DFT results

Compound; Symmetry; Functional; Result
Y4InN3; P63/mmc; r²SCAN; "position of the reflectivity dip 430 nm; reflectivity at the dip 23 %"
Sc2Bi; P4/nmm; r²SCAN; "saturation magnetization 0.075 T; electron spin polarisation at εF 11 %"
PbKRbS2; C2/m; r2SCAN+rVV10 shifted to the HSE06 gap; "computed absorption onset energy minus bandgap 0.32 eV; direct absorption onset at α = 10 μm⁻¹ 3.40 eV; α at 589 nm (direct transitions only) 4.2 per μm; ideal solar cell efficiency for a 0.5 μm thick absorber with direct absorption only 19.3 %"
RhNi2Sr; R-3m; r²SCAN; "R at λ = 450 nm 53 %; R at λ = 550 nm 57 %; R at λ = 633 nm 59 %; R at λ = 650 nm 60 %"
FeCa2N2; C2/m; r²SCAN; "ratio of bulk modulus to shear modulus 1.77; longitudinal wave velocity 6.34 km s⁻¹; vt 3.60 km s⁻¹; average sound speed v_avg 4.00 km s⁻¹; Debye temperature 477 K; κ_min 1.2 W/mK"
Au5AgCu4; P4/mmm; r²SCAN; "absorption cross section per unit volume of a small sphere in water from 400 to 700 nm 30 μm²/μm³; absorption cross section per unit volume of a small sphere in water from 700 to 1350 nm 1.3 μm²/μm³"
In4ZnAg3Ba2; P-4m2; r²SCAN; computed VBM–CBM gap 0.00 eV
Ca3Mg2In; P4/mmm; r²SCAN; "ωp 4.95 eV; vF,rms 6.95 ×10⁵ m/s; ρ·λ 14.8 ×10⁻¹⁶ Ω m²; minimum plasma frequency 4.40 eV; largest intraband plasma frequency 5.21 eV; resistivity–mean free path product along the best axis 13.2 ×10⁻¹⁶ Ω m²"
Ce2N2Te; I4/mmm; r²SCAN; "∂Eg/∂p 22.2 meV/GPa; computed change in band gap per unit volumetric strain -1.71 eV; computed volume deformation potential of the minimum direct band gap -1.71 eV; bulk modulus (K) 76.7 GPa"
TcAgRbCl6; P-31c; r2SCAN+rVV10; "Cl 3p electron count per atom (filled states) 5.5; centre of gravity of the occupied Cl 3p states with respect to the top of the valence band -2.68 eV"
Sn3Ir4La2Sb; P-4m2; r²SCAN; "unscreened Drude plasma energy 3.26 eV; smallest principal value of unscreened ħω_p 1.42 eV; lowest volume plasmon energy Ep 14.39 eV; absorptance averaged over the solar spectrum in the opaque limit 46 %; light transmittance τv of a 10 nm layer 30 %; energy width ΔE of the hyperbolic window 0.00 eV"
Y2AlCrO6; P21/c; r2SCAN+U; "elastic stiffness C11 351 GPa; elastic stiffness C12 153 GPa; elastic stiffness C13 134 GPa; elastic stiffness C22 328 GPa; elastic stiffness C23 137 GPa; elastic stiffness C33 358 GPa"
NpRa2N3; Cmme; r²SCAN; valence-band separation Ev1 − Ev2 within the VBM spin channel 0.01 eV
CeCaNaF6; P3; r2SCAN+U; "energy above hull (E_hull) 0.0 meV/atom; volumetric mass density 4.48 g/cm3"
RuInI6; C2; r2SCAN+rVV10; "energy separation between the spin-up and spin-down valence band maxima 0.22 eV; energy separation between the spin-up and spin-down conduction band minima 1.16 eV"
Co5Si3; P6_3/mcm; r²SCAN; "elastic stiffness C11 325 GPa; elastic stiffness C12 136 GPa; elastic stiffness C13 121 GPa; elastic stiffness C33 368 GPa; elastic stiffness C44 71.1 GPa"